[DFT (r2SCAN)] Ba2HoNbO6 (Fm-3m), (110) surface, 5.9 Å film: electron affinity (EA) = 2.49 eV